a-Si3N4 with 4.3 NH2/nm² and 4.3 NH/nm², (ethylcyclopentadienyl)(pyrrolyl)ruthenium adsorbed on a full inhibitor layer of acetylacetone (enol) (bound by Hacac + NH2* → C5H7O2* + NH3; 3.4 per nm²), 1.16 nm² periodic slab model by transition-state theory on HSE06-D3(BJ)//r2SCAN+rVV10 (remark: not checked against measurements; one patch of a glass that a learned potential made; the slab has a lower form; with estimated vibrations) → k_B T² d ln k_des/dT for molecular desorption at 250 °C 0.62 eV, base-10 logarithm of the rate constant for desorption of the intact molecule in s⁻¹ at 150 °C 10.5, base-10 logarithm of the rate constant for desorption of the intact molecule in s⁻¹ at 250 °C 12.0, base-10 logarithm of the rate constant for desorption of the intact molecule in s⁻¹ at 350 °C 12.9
EtSH adsorbed on amorphous SiO2 with 4.1 Si-CH3 per nm², associative (non-dissociative) adsorption at 0.69 nm⁻² by HSE06-D3//r2SCAN+rVV10 (remark: not checked against measurements; one small patch, and a learned potential made the glass) → adsorption energy E_ads (negative = exothermic) -0.63 eV
free pair of neutral zirconium and ruthenium atoms, lowest electronic state obtained, classical binary collision, repulsive part of the potential only, energy in the centre-of-mass frame by scalar-relativistic PBE0 (remark: not checked against measurements) → momentum-transfer cross section at 100 eV 4.35 Å², momentum-transfer cross section at 300 eV 2.96 Å², momentum-transfer cross section at 1000 eV 1.74 Å², momentum-transfer cross section at 3000 eV 0.915 Å²
amorphous In-Ga-Zn-O (In:Ga:Zn = 3:1:2), H atom (of a hydroxyl; nearest O at 0.970 and 2.47 Å; its O has Zn at 2.02 Å (which has 4 O), In at 2.13 Å (5 O), In at 2.38 Å (5 O)) at interstitial H (charge +1; as a hydroxyl; nearest metals Zn at 2.5 Å, In at 2.5 Å, Zn at 2.7 Å, In at 2.8 Å and Ga at 3.5 Å) by LAK on r2SCAN geometries (remark: such values missed their lab check, which had only other elements; a learned potential made the glass; includes a lasting rearrangement of the glass) → C_Q(²H) 0.287 MHz, asymmetry parameter η of the electric field gradient tensor 0.05
the reaction cyclo[C(CC)CCH(O)CHCHCH]* + O* → cyclo[C(CC)CCH(O)CCHCH]* + OH* on Mo(111) by r2SCAN+rVV10//rev-vdW-DF2 (remark: not checked against measurements) → ΔE_rxn (species adsorbed separately) 0.87 eV
regular C-C bond site near the 4H-SiC/SiO2 interface (polar (0001)/(000-1) faces, model 4), 1.1 Å into the 4H-SiC from interface 1, the Si face, (0001), of 4H-SiC against SiO2, total charge 0, reaction: C-C + H2 → C-H + H-C by RPBE + transition-state theory with a kT/h prefactor (remark: one path at one site in one model; not checked against measurements) → log10 of the ZPE-corrected forward rate constant in s⁻¹ at 125 °C -33.1, log10 of the ZPE-corrected forward rate constant in s⁻¹ at 400 °C -14.1, zero-point-corrected log10 of the reverse reaction rate in s⁻¹ at 125 °C -25.0, zero-point-corrected log10 of the reverse reaction rate in s⁻¹ at 400 °C -9.3
a-Ga-Zn-O (cation ratio Ga:Zn = 1:5), Zn atom (bonded to 4 O; to 5 O without the defect; 3.99 Å from the defect) at an O vacancy (charge +2; the missing O was bonded to 4 Zn; nearest metals Zn at 1.9 Å, Zn at 2.4 Å, Zn at 2.7 Å, Zn at 2.8 Å and Ga at 3.1 Å) by DFT (r2SCAN) (remark: not checked against measurements; a learned potential made the glass; includes a lasting rearrangement of the glass; without the cell's charged background, about 0.2 eV higher per unit of positive charge; with the core hole its sign may differ) → initial-state Zn 1s binding energy relative to the average for zinc in the defect-free film 0.31 eV, initial-state Zn 1s core-level shift (CLS) from the same atom's binding energy in the pristine structure 0.44 eV
rutile (110) TiO2/GeO2 SL, 2 and 2 cation planes in turn, stress-free, space group Pmma, the ideal rutile cell's axes a ≤ b by DFT (LDA) (remark: the same calculation in r2SCAN+rVV10 missed its lab check; the soft mode is very sensitive to the pseudopotentials; undoped rutile TiO2 comes out much too soft) → frequency of the a-polarised soft phonon 192 cm⁻¹, soft-mode frequency ω_s in the b direction 192 cm⁻¹, soft-mode frequency along the c axis 75 cm⁻¹, soft-mode fraction of the ionic dielectric constant along a 0.14, b-axis soft-mode contribution normalized to the b-axis ionic dielectric constant 0.14, soft-mode share of the c-axis lattice permittivity 0.66